- Ag₂ZrWO₆ in R3, No. 146: r²SCAN enthalpy of formation -2.07 eV per atom
- Ge₇Si₅ in Pm, No. 6: r²SCAN enthalpy of formation 0.01 eV per atom
- chalcopyrite ZnGeAs₂: PET-OMat-S (machine-learned potential) enthalpy of formation -0.15 eV per atom; vs measured: formation enthalpy -73.2 kJ/mol
- CsSnBiBr₆ in P-31m, No. 162: PBEsol+D3(BJ) (remark: doubtful: it includes the strain energy of another functional's geometry) enthalpy of formation -1.17 eV per atom
- Pt3Rh3Al2 in Pmmm: DFT-LDA enthalpy of formation -0.60 eV per atom
- Na5LiSbAs in R3m: LAK (remark: doubtful: it includes the strain energy of another functional's geometry) enthalpy of formation -0.45 eV per atom
- NbRe in Cmmm, No. 65: GGA-PBEsol enthalpy of formation -0.16 eV per atom
- Li7Cu in Fm-3m: SevenNet-0 (machine-learned potential) enthalpy of formation 0.03 eV per atom
- Hf₄SnS₉Se in P3m1, No. 156: SevenNet-l3i5+D3(BJ) (machine-learned potential) enthalpy of formation -1.44 eV per atom
- Ga3Al4N3As4 in Imm2: r²SCAN enthalpy of formation -0.47 eV per atom
- Sr2Rh4NiSb3 in P-4m2: GGA-PBEsol enthalpy of formation -0.57 eV per atom
- PbAuF₅ in P-1, No. 2: GGA-PBEsol enthalpy of formation -1.59 eV per atom
- YSH in P-6m2, No. 187: HSE (remark: doubtful: it includes the strain energy of another functional's geometry) enthalpy of formation -1.73 eV per atom
- Bi7O5F11 in C2: GGA-PBEsol enthalpy of formation -2.10 eV per atom
- BaCuZn2 in Cmcm: PET-OMat-S (machine-learned potential) enthalpy of formation -0.17 eV per atom
- T′-phase La₂CuO₄: MACE-MPA-0 (machine-learned potential) enthalpy of formation -2.80 eV per atom
- LiInPb₂O₆ in P-31m, No. 162: MACE-MPA-0 (machine-learned potential) enthalpy of formation -1.26 eV per atom
- C₁₂H₄I₄Te₂S₄ in P-1, No. 2: vdW-DF2 enthalpy of formation 0.15 eV per atom
- rocksalt ZnS in Fm-3m, No. 225: r²SCAN enthalpy of formation -0.67 eV per atom; vs measured: ZnS (phase not stated): formation enthalpy -206 kJ/mol, or -1.068 eV/atom (298 K)
- ScAlN₂ in R-3m, No. 166: TPSS enthalpy of formation -1.60 eV per atom
- WFeIr2 in P4/mmm: RPA@PBEsol (remark: doubtful: it includes the strain energy of another functional's geometry) enthalpy of formation -0.19 eV per atom
- LuB₁₂ in Fm-3m, No. 225: r²SCAN enthalpy of formation -0.26 eV per atom
- AgAuIn₂Te₄ in I-42m, No. 121: MS2 (remark: doubtful: it includes the strain energy of another functional's geometry) enthalpy of formation -0.21 eV per atom
- Lu₅TiZn₆ in Immm, No. 71: HSE enthalpy of formation -0.32 eV per atom